Compound, Case, Theory, Remark, Initial-state contribution to the O 1s binding energy shift from the average over O atoms in the defect-free film [eV], "O 1s binding energy shift in the initial-state approximation, relative to the same atom without the defect [eV]"
amorphous In-Zn mixed oxide with a molar In-to-Zn ratio of 1:5, "O atom (bonded to 4 Zn; 3.09 Å from the defect) at an O vacancy holding one H (charge -1; as H on metal; the missing O was bonded to 2 In and 2 Zn; nearest metals Zn at 1.8 Å, Zn at 2.0 Å, In at 2.3 Å, In at 2.7 Å and Zn at 3.4 Å)", r²SCAN, "not checked against measurements; a learned potential made the glass; it may ionize in a larger cell; metals trap two of the electrons, and in HSE06 such forms are almost never as stable as charge +1; without the cell's charged background, about 0.2 eV higher per unit of positive charge; with the core hole its sign may differ", 0.07, 0.08
amorphous Ga-Zn mixed oxide with a molar Ga-to-Zn ratio of 2:1, "O atom (bonded to 1 Ga and 2 Zn; 2.68 Å from the defect) at interstitial H (charge -1; as a hydroxyl; nearest metals Zn at 2.2 Å, Zn at 2.5 Å, Ga at 2.5 Å, Ga at 2.7 Å and Ga at 2.7 Å)", r²SCAN, "not checked against measurements; a learned potential made the glass; the structure isn't a minimum in HSE06; metals trap two of the electrons; includes a lasting rearrangement of the glass; without the cell's charged background, about 0.2 eV higher per unit of positive charge; with the core hole its sign may differ", -0.34, -0.19
"In-Ga-Zn oxide (amorphous, 5:1:6 metal atomic ratio)", "O atom (bonded to 2 In, 1 Ga and 1 Zn; 2.85 Å from the defect) at an O vacancy with one H 2.7 Å away (charge -1; as H on metal; the missing O was bonded to 1 In and 3 Zn; the metals nearest to the vacant site are Zn at 1.6 Å, Zn at 1.8 Å, In at 2.0 Å, Zn at 2.2 Å and Zn at 3.1 Å)", r²SCAN, "not checked against measurements; a learned potential made the glass; it may ionize in a larger cell; metals trap two of the electrons, and in HSE06 such forms are almost never as stable as charge +1; without the cell's charged background, about 0.2 eV higher per unit of positive charge; with the core hole its sign may differ", 0.09, -0.10
amorphous Ga-Zn mixed oxide with a molar Ga-to-Zn ratio of 1:1, "O atom (bonded to 2 Ga and 1 Zn; 3.02 Å from the defect) at an O vacancy holding two H (charge +2; as one H on metal and a hydroxyl; the missing O was bonded to 2 Ga and 1 Zn; nearest metals Ga at 1.8 Å, Zn at 2.2 Å, Ga at 2.9 Å, Zn at 3.1 Å and Ga at 3.2 Å)", r²SCAN, "not checked against measurements; a learned potential made the glass; without the cell's charged background, about 0.2 eV higher per unit of positive charge; with the core hole its sign may differ", 0.19, 0.18
"In-Ga-Zn oxide (amorphous, 2:3:1 metal atomic ratio)", "O atom (bonded to 1 In and 2 Ga; to 2 In and 2 Ga without the defect; 2.35 Å from the defect) at an O vacancy (charge +2; the missing O was bonded to 1 In and 2 Ga; nearest metals In at 1.9 Å, Ga at 2.5 Å, Ga at 2.6 Å, Ga at 3.0 Å and Ga at 3.3 Å)", r²SCAN, "not checked against measurements; a learned potential made the glass; without the cell's charged background, about 0.2 eV higher per unit of positive charge; with the core hole its sign may differ", 0.41, 0.43
amorphous In-Ga mixed oxide with a molar In-to-Ga ratio of 1:1, "O atom (bonded to 2 In and 1 Ga; 2.95 Å from the defect) at an O vacancy (charge +2; the missing O was bonded to 3 In and 1 Ga; nearest metals In at 2.3 Å, Ga at 2.4 Å, In at 2.6 Å, In at 2.8 Å and In at 3.8 Å)", r²SCAN, "not checked against measurements; a learned potential made the glass; without the cell's charged background, about 0.2 eV higher per unit of positive charge; with the core hole its sign may differ", 0.42, 0.28
amorphous Ga-Zn oxide (Ga:Zn = 1:2), "O atom (bonded to 1 Ga and 3 Zn; 2.94 Å from the defect) at an O vacancy holding one H (charge +1; as H on metal; the missing O was bonded to 1 Ga and 3 Zn; nearest metals Zn at 1.7 Å, Zn at 2.3 Å, Zn at 2.5 Å, Zn at 2.6 Å and Ga at 3.3 Å)", r²SCAN, "not checked against measurements; a learned potential made the glass; includes a lasting rearrangement of the glass; without the cell's charged background, about 0.2 eV higher per unit of positive charge; with the core hole its sign may differ", 0.37, 0.73
"In-Ga-Zn oxide (amorphous, 4:1:1 metal atomic ratio)", "O atom (bonded to 1 In, 1 Ga and 1 Zn; 3.75 Å from the defect) at an O vacancy (charge +2; the missing O was bonded to 2 In, 1 Ga and 1 Zn; nearest metals Zn at 2.2 Å, Ga at 2.3 Å, In at 2.5 Å, In at 2.5 Å and Ga at 3.2 Å)", r²SCAN, "not checked against measurements; a learned potential made the glass; includes a lasting rearrangement of the glass; without the cell's charged background, about 0.2 eV higher per unit of positive charge; with the core hole its sign may differ", -0.27, -0.08
amorphous In-Zn mixed oxide with a molar In-to-Zn ratio of 1:1, "O atom (bonded to 3 In and 1 Zn; 3.31 Å from the defect) at an O vacancy with one H 3.4 Å away (charge -1; as H on metal; the missing O was bonded to 3 In and 1 Zn; the metals nearest to the vacant site are Zn at 1.6 Å, In at 1.9 Å, In at 1.9 Å, In at 2.8 Å and In at 3.4 Å)", r²SCAN, "not checked against measurements; a learned potential made the glass; it may ionize in a larger cell; metals trap two of the electrons, and in HSE06 such forms are almost never as stable as charge +1; without the cell's charged background, about 0.2 eV higher per unit of positive charge; with the core hole its sign may differ", 0.34, -0.01
Ga₂O₃ with an amorphous structure, "O atom (bonded to 3 Ga; 3.26 Å from the defect) at interstitial H (charge +1; as a hydroxyl; nearest metals Ga at 2.4 Å, Ga at 2.5 Å, Ga at 2.7 Å, Ga at 3.0 Å and Ga at 3.5 Å)", r²SCAN, "not checked against measurements; a learned potential made the glass; includes a lasting rearrangement of the glass; without the cell's charged background, about 0.2 eV higher per unit of positive charge; with the core hole its sign may differ", 0.48, 0.01
amorphous In-Ga mixed oxide with a molar In-to-Ga ratio of 2:1, "O atom (bonded to 3 In and 1 Ga; 3.48 Å from the defect) at interstitial H (charge +1; as a hydroxyl; nearest metals In at 2.5 Å, In at 2.7 Å, Ga at 2.7 Å, In at 2.7 Å and In at 2.9 Å)", r²SCAN, "not checked against measurements; a learned potential made the glass; without the cell's charged background, about 0.2 eV higher per unit of positive charge; with the core hole its sign may differ", 0.12, -0.01
amorphous InGaZnO₄ quenched at 270 K/ps, "O atom (bonded to 1 In, 1 Ga and 2 Zn; 3.76 Å from the defect) at interstitial H (charge +1; as a hydroxyl; nearest metals Ga at 2.4 Å, Zn at 2.5 Å, Ga at 3.2 Å, Ga at 3.3 Å and In at 3.4 Å)", r²SCAN, "not checked against measurements; a learned potential made the glass; without the cell's charged background, about 0.2 eV higher per unit of positive charge; with the core hole its sign may differ", -0.54, -0.02
amorphous In-Zn mixed oxide with a molar In-to-Zn ratio of 1:2, "O atom (bonded to 1 In and 3 Zn; 3.96 Å from the defect) at interstitial H (charge -1; as a hydroxyl; nearest metals Zn at 2.3 Å, Zn at 2.4 Å, In at 2.8 Å, Zn at 3.0 Å and In at 3.0 Å)", r²SCAN, "not checked against measurements; a learned potential made the glass; it may ionize in a larger cell; metals trap two of the electrons, and in HSE06 such forms are almost never as stable as charge +1; without the cell's charged background, about 0.2 eV higher per unit of positive charge; with the core hole its sign may differ", 0.42, 0.06
amorphous Ga-Zn mixed oxide with a molar Ga-to-Zn ratio of 5:1, "O atom (bonded to 2 Ga and 1 Zn; 3.27 Å from the defect) at an O vacancy holding two H (charge 0; as two H on metals; the missing O was bonded to 3 Ga; nearest metals Ga at 1.7 Å, Ga at 1.9 Å, Ga at 2.1 Å, Zn at 2.9 Å and Ga at 3.0 Å)", r²SCAN, not checked against measurements; a learned potential made the glass; with the core hole its sign may differ, 0.34, -0.11
"In-Ga-Zn oxide (amorphous, 1:2:1 metal atomic ratio)", "O atom (bonded to 2 In, 1 Ga and 1 Zn; 2.89 Å from the defect) at an O vacancy (charge +2; the missing O was bonded to 1 In, 2 Ga and 1 Zn; nearest metals In at 2.2 Å, Ga at 2.3 Å, Ga at 2.3 Å, Zn at 2.4 Å and Ga at 3.2 Å)", r²SCAN, "not checked against measurements; a learned potential made the glass; includes a lasting rearrangement of the glass; without the cell's charged background, about 0.2 eV higher per unit of positive charge; with the core hole its sign may differ", 0.02, 0.09
"In-Ga-Zn oxide (amorphous, 3:2:1 metal atomic ratio)", "O atom (bonded to 3 In and 1 Ga; 2.68 Å from the defect) at an O vacancy holding one H (charge -1; as H on metal; the missing O was bonded to 3 In; nearest metals In at 1.9 Å, In at 2.0 Å, In at 2.4 Å, In at 3.0 Å and Ga at 3.5 Å)", r²SCAN, "not checked against measurements; a learned potential made the glass; metals trap two of the electrons, and in HSE06 such forms are almost never as stable as charge +1; without the cell's charged background, about 0.2 eV higher per unit of positive charge; with the core hole its sign may differ", -0.24, -0.34
amorphous In-Ga-Zn oxide (In:Ga:Zn = 2:1:2), "O atom (bonded to 1 In, 1 Ga and 2 Zn; 2.54 Å from the defect) at an O vacancy holding one H (charge -1; as H on metal; the missing O was bonded to 1 In, 1 Ga and 1 Zn; nearest metals Ga at 1.5 Å, Zn at 1.9 Å, In at 2.0 Å, Zn at 3.4 Å and Zn at 3.7 Å)", r²SCAN, "not checked against measurements; a learned potential made the glass; it may ionize in a larger cell; metals trap two of the electrons, and in HSE06 such forms are almost never as stable as charge +1; without the cell's charged background, about 0.2 eV higher per unit of positive charge; with the core hole its sign may differ", 0.68, -0.17
amorphous In-Ga mixed oxide with a molar In-to-Ga ratio of 1:5, "O atom (bonded to 3 Ga; 3.15 Å from the defect) at an O vacancy holding one H (charge -1; as H on metal; the missing O was bonded to 1 In and 2 Ga; nearest metals Ga at 1.4 Å, Ga at 1.6 Å, In at 2.4 Å, Ga at 2.8 Å and Ga at 3.4 Å)", r²SCAN, "not checked against measurements; a learned potential made the glass; metals trap two of the electrons, and in HSE06 such forms are almost never as stable as charge +1; without the cell's charged background, about 0.2 eV higher per unit of positive charge; with the core hole its sign may differ", -0.24, -0.22
"In-Ga-Zn oxide (amorphous, 1:1:4 metal atomic ratio)", "O atom (bonded to 1 In, 1 Ga and 1 Zn; 3.34 Å from the defect) at an O vacancy with one H 3.0 Å away (charge -1; as H on metal; the missing O was bonded to 1 In and 2 Zn; the metals nearest to the vacant site are In at 1.5 Å, Zn at 1.7 Å, Zn at 2.6 Å, Ga at 3.1 Å and Zn at 3.1 Å)", r²SCAN, "not checked against measurements; a learned potential made the glass; metals trap two of the electrons, and in HSE06 such forms are almost never as stable as charge +1; without the cell's charged background, about 0.2 eV higher per unit of positive charge; with the core hole its sign may differ", 0.12, 0.01
"In-Ga-Zn oxide (amorphous, 3:1:1 metal atomic ratio)", "O atom (bonded to 2 In and 1 Ga; to 3 In and 1 Ga without the defect; 1.82 Å from the defect) at interstitial H (charge -1; as a hydroxyl; nearest metals Ga at 2.5 Å, In at 2.7 Å, Ga at 2.7 Å, In at 2.9 Å and Ga at 3.1 Å)", r²SCAN, "not checked against measurements; a learned potential made the glass; it may ionize in a larger cell; metals trap two of the electrons, and in HSE06 such forms are almost never as stable as charge +1; includes a lasting rearrangement of the glass; without the cell's charged background, about 0.2 eV higher per unit of positive charge; with the core hole its sign may differ", 0.28, -0.09
amorphous In-Ga-Zn oxide (In:Ga:Zn = 2:1:3), "O atom (bonded to 1 In, 1 Ga and 2 Zn; 2.52 Å from the defect) at interstitial H (charge -1; as a hydroxyl; nearest metals In at 2.3 Å, In at 2.5 Å, Zn at 2.5 Å, Zn at 2.6 Å and Zn at 2.7 Å)", r²SCAN, "not checked against measurements; a learned potential made the glass; metals trap two of the electrons, and in HSE06 such forms are almost never as stable as charge +1; without the cell's charged background, about 0.2 eV higher per unit of positive charge; with the core hole its sign may differ", 0.04, -0.21
amorphous In-Zn mixed oxide with a molar In-to-Zn ratio of 5:1, "O atom (bonded to 4 In; 2.63 Å from the defect) at an O vacancy holding two H (charge +2; as one H on metal and a hydroxyl; the missing O was bonded to 3 In; nearest metals In at 1.9 Å, In at 2.2 Å, In at 2.7 Å, In at 3.1 Å and In at 3.3 Å)", r²SCAN, "not checked against measurements; a learned potential made the glass; without the cell's charged background, about 0.2 eV higher per unit of positive charge; with the core hole its sign may differ", 0.01, -0.02
"In-Ga-Zn oxide (amorphous, 1:4:1 metal atomic ratio)", "O atom (bonded to 2 Ga and 1 Zn; 3.09 Å from the defect) at interstitial H (charge -1; as H on metal; nearest metals Ga at 1.6 Å, Zn at 1.8 Å, Ga at 2.8 Å, Ga at 2.9 Å and Ga at 3.0 Å)", r²SCAN, "not checked against measurements; a learned potential made the glass; usually not the lowest form at this charge; without the cell's charged background, about 0.2 eV higher per unit of positive charge; with the core hole its sign may differ", -0.46, -0.06
amorphous In-Zn mixed oxide with a molar In-to-Zn ratio of 2:1, "O atom (bonded to 1 In and 3 Zn; 3.94 Å from the defect) at interstitial H (charge +1; as a hydroxyl; nearest metals Zn at 2.4 Å, Zn at 2.6 Å, In at 2.7 Å, In at 2.9 Å and In at 2.9 Å)", r²SCAN, "not checked against measurements; a learned potential made the glass; without the cell's charged background, about 0.2 eV higher per unit of positive charge; with the core hole its sign may differ", -0.20, 0.14